Simulation summary

C16H20B2N2 in P-1 | derived from the Bethe-Salpeter equation (on r2SCAN's bands) and from G0W0 with the Bethe-Salpeter equation (from r2SCAN) | surplus of the singlet energy over twice the triplet energy -0.11 eV | lowest triplet exciton energy 1.48 eV